DFT results

compound  system  functional  remark  atom-to-atom standard deviation σ of the Si 2p chemical shift (initial state) [eV]
SiO2/relaxed Si0.75Ge0.25(001)  mean line of the regular Si atoms inside the amorphous SiO2 in a stack  PBEsol on HSE06 geometries  one small model of the interface; the alloy is an ordered stand-in; the frozen core made Si's shifts 12% too large in test molecules  0.19